- dissociative attachment of a free electron to an isolated IrI molecule producing Ir and I⁻: CCSD(T)//ωB97X-D3(BJ) (remark: not checked against measurements) thermochemical threshold energy at 0 K -0.38 eV
- the gas-phase dissociative electron attachment e⁻ + SiHFBrI → SiHBrI + F⁻: ωB97M-V//ωB97X-D3(BJ) (remark: not checked against measurements) thermochemical threshold energy at 0 K 3.10 eV
- the gas-phase ion-pair formation e⁻ + GaMe3(AsH3) → GaMe2(AsH3)⁺ + CH3⁻ + e⁻: B2GP-PLYP-D3(BJ)//ωB97X-D3(BJ) (remark: not checked against measurements) thermochemical threshold energy at 0 K 8.47 eV
- the gas-phase dissociative ionization e⁻ + Mo(MeCp)(CO)(NO) → Mo(MeCp)(CO)⁺ + NO + 2 e⁻: PBE0-D3(BJ)//ωB97X-D3(BJ) (remark: not checked against measurements) thermochemical threshold energy at 0 K 9.59 eV
- the gas-phase dissociative electron attachment e⁻ + Si(nPr)(OMe)3 → Si(OMe)3 + nPr⁻: r²SCAN-D4//ωB97X-D3(BJ) (remark: not checked against measurements) thermochemical threshold energy at 0 K 3.83 eV
- the gas-phase dissociative electron attachment e⁻ + MnO3Cl → MnO2Cl + O⁻: ωB97M-V//ωB97X-D3(BJ) (remark: not checked against measurements; unsure, as CCSD(T) disagrees; the double hybrid and the other functionals disagree; a ground state's spin is unsure) thermochemical threshold energy at 0 K 1.01 eV
- loss of F⁻ from SF2 on gas-phase electron attachment to leave neutral SF: ωB97M-V//ωB97X-D3(BJ) (remark: not checked against measurements) thermochemical threshold energy at 0 K 0.55 eV
- gas-phase dissociative ionization e⁻ + AlH(iPr) → Al(iPr)⁺ + H + 2 e⁻: PBE0-D3(BJ)//ωB97X-D3(BJ) (remark: not checked against measurements) thermochemical threshold energy at 0 K 9.10 eV
- gas-phase ion-pair dissociation e⁻ + Zn(GeH3)Cl → Zn(GeH3)⁺ + Cl⁻ + e⁻: ωB97M-V//ωB97X-D3(BJ) (remark: not checked against measurements) thermochemical threshold energy at 0 K 7.78 eV
- I-loss channel forming TaI4⁻ in DEA to gaseous TaI5: CCSD(T)//ωB97X-D3(BJ) (remark: not checked against measurements; a large triples correction) thermochemical threshold energy at 0 K -0.60 eV
- the gas-phase ion-pair formation e⁻ + SnF(NH2) → Sn(NH2)⁺ + F⁻ + e⁻: B2GP-PLYP-D3(BJ)//ωB97X-D3(BJ) (remark: not checked against measurements) thermochemical threshold energy at 0 K 8.42 eV
- process MoF3Cl2(g) + e⁻ → MoF3Cl(g) + Cl⁺(g) + 2e⁻: B2GP-PLYP-D3(BJ)//ωB97X-D3(BJ) (remark: not checked against measurements) thermochemical threshold energy at 0 K 15.39 eV